{"formula": "α-cristobalite SiO2(101) with 4.9 single silanols per nm²", "case": "surface O atom (bonded to H and Si, and to Ga of the adsorbate; donating an H bond to O; 0.1 Å below the adsorbate-free surface's top heavy atom) beside the adsorbed product of the step O-GaMe2* + O3 → O-GaMe(OOOMe)* (earlier: GaMe3 binds at O-H and loses Me as CH4), coverage 0.61 per nm²", "xc": "r2SCAN ΔSCF on r2SCAN+rVV10 geometries", "remark": "its lab check passed, but had no case like this; the product may have lower forms", "O 1s core-level binding energy (CLBE, from the surface's pre-adsorption vacuum level, aligned to one measured peak) [eV]": 539.43, "E_B(O 1s) − E_B(substrate O 1s) [eV]": 1.45, "O 1s XPS shift due to initial-state effects, measured from the substrate's own peak [eV]": 1.33, "final-state contribution to the O 1s core-level shift relative to the substrate peak [eV]": 0.12}
{"formula": "hydroxylated (001) face of monoclinic-phase HfO₂ bearing 7.6 bridging OH groups per square nanometer", "case": "surface O atom (bonded to 2 Hf, and to B of the adsorbate; 0.2 Å below the adsorbate-free surface's top heavy atom) beside reacted B2H6 (rearranged), at a coverage of 0.95/nm²", "xc": "PBEsol ΔSCF on r2SCAN+rVV10 geometries", "remark": "its lab check passed, but had no case like this; other products may be lower", "O 1s core-level binding energy (CLBE, from the surface's pre-adsorption vacuum level, aligned to one measured peak) [eV]": 536.22, "E_B(O 1s) − E_B(substrate O 1s) [eV]": 0.81}